Computed values

Compound, Space group, Method, Mean distance from the Ca site to its 6 nearest neighbours [Å]
Br2 Ca1 Cl4 K1 Sb1, C2, DFT-HSE06, 2.799